Q: What does rVV10 give for an Ag substitutional on Ga (site 1 of 2) in gamma-GaSe (1/14 substitution)?
A: The calculated electronic gap between occupied and empty levels is 0.000 eV.

Q: What does HISS give for PdTl2FBr3 (No. 38)?
A: The calculated electronic gap between occupied and empty levels is 2.068 eV.

Q: What does r²SCAN give for neutral interstitial Sb in indium gallium antimonide In4Ga3Sb7 (No. 146) (28 atoms per supercell)?
A: The calculated electronic gap between occupied and empty levels is 0.000 eV.

Task: estimate the DFT-LDA result for a Se substitutional on Sb in Ga7As5Sb2 (No. 44) (1/4 substitution).
Answer: calculated electronic gap between occupied and empty levels 0.000 eV

Task: estimate the DFT-LDA result for the indium gallium antimonide InGa5Sb6 (No. 3).
Answer: calculated electronic gap between occupied and empty levels 0.000 eV

Q: What does GGA-PBEsol give for a Co substitutional on Ge in chalcopyrite CdGeP2 (No. 122) (1/8 substitution) (remark: doubtful: the moment doesn't fit the electron count, so bands are partly filled on this k-mesh)?
A: The calculated electronic gap between occupied and empty levels is 0.000 eV.

Task: estimate the r²SCAN result for a neutral V vacancy in AgVF6 (R-3) (32-atom cell).
Answer: calculated electronic gap between occupied and empty levels 0.000 eV

Task: estimate the HSE result for an As substitutional on Ge (site 1 of 8) in SnGe8Si3 (No. 156) (1/32 substitution).
Answer: calculated electronic gap between occupied and empty levels 0.000 eV

Task: estimate the r²SCAN result for a Ge substitutional on In in copper mercury indium sulfide CuHg2InS4 (No. 31) (1/4 substitution).
Answer: calculated electronic gap between occupied and empty levels 0.000 eV

Task: estimate the TPSS result for a neutral missing Si atom (next to 1 Ge and 3 Sn) in ordered Si0.5Ge0.25Sn0.25 (No. 164) (32 atoms per supercell).
Answer: calculated electronic gap between occupied and empty levels 0.000 eV

Task: estimate the vdW-DF-cx result for a Zn substitutional on Cd in silver cadmium aluminum oxide AgCd2AlO4 (No. 121) (1/8 substitution).
Answer: calculated electronic gap between occupied and empty levels 0.000 eV

Q: What does HSE give for the lanthanum nickel ruthenium oxide La2NiRuO6 (No. 14)?
A: The calculated electronic gap between occupied and empty levels is 1.776 eV and the maximum site-projected spin moment is 1.736 μ_B.